| crystal | case | method | remark | quadrupole coupling C_Q of ¹⁷O [MHz] |
|---|---|---|---|---|
| amorphous InGaZnO4 of low density (5.24 g/cm³) | O atom (bonded to 1 In, 1 Ga and 1 Zn at 1.83 to 2.05 Å) (the higher in coupling of 2 such), defect-free, quenched sample 7 | HSE06 on r2SCAN geometries | such values missed their lab check; a learned potential made the glass | 4.98 |